Computed values

## Sc₃SbSe₂(010) surface [C2/c, no. 15], film thickness 5.9 Å
r2SCAN+SOC results
D(E) averaged from about 0.2 eV below to about 0.2 eV above EF: 0.458 states/eV per atom

## FePt₂(101̄0) surface [P6₃/mmc, no. 194], film thickness 14.9 Å
r2SCAN results
D(E) averaged from about 0.2 eV below to about 0.2 eV above EF: 0.565 states/eV per atom
spin polarization near the Fermi level: -39.26 %
max. atomic spin moment ms: 3.537 Bohr magnetons

## Sr₂PdAg [P4/mmm, no. 123]
HSE06 results
D(E) averaged from about 0.2 eV below to about 0.2 eV above EF: 0.409 states/eV per atom
average band velocity magnitude at EF: 6.746 10⁵ m/s

## YFe₄Sn₆(001) surface [I4̄2m, no. 121], film thickness 4.7 Å
r2SCAN results
D(E) averaged from about 0.2 eV below to about 0.2 eV above EF: 0.529 states/eV per atom
spin polarization near the Fermi level: 39.78 %
max. atomic spin moment ms: 2.990 Bohr magnetons

## MnAgZn [P4/nmm], (110) surface, 7.9 Å film
LDA results
D(E) averaged from about 0.2 eV below to about 0.2 eV above EF: 0.821 states/eV per atom

## Fe₂CoB₂(101) surface [P4/mbm, no. 127], film thickness 6.3 Å
HSE06 results
D(E) averaged from about 0.2 eV below to about 0.2 eV above EF: 0.235 states/eV per atom
spin polarization near the Fermi level: 9.21 %
max. atomic spin moment ms: 2.984 Bohr magnetons

## Mo₅Ir₄Rh(110) surface [P4/mmm, no. 123], film thickness 5.8 Å
r2SCAN results
D(E) averaged from about 0.2 eV below to about 0.2 eV above EF: 1.022 states/eV per atom

## Ba₄Rh₂AuZn(112̄0) surface [P6̄m2, no. 187], film thickness 11.3 Å
r2SCAN+rVV10 results
D(E) averaged from about 0.2 eV below to about 0.2 eV above EF: 0.621 states/eV per atom